[PBEsol+D3(BJ)] rutile SnO2 (P42/mnm), neutral O vacancy, 24-atom cell: computed maximum bandgap in the neighbourhood of the Fermi energy = 0.817 eV, computed highest occupied to lowest unoccupied eigenvalue gap = 0.817 eV; vs lab value: undoped SnO2 (rutile, P42/mnm): band gap 3.5 eV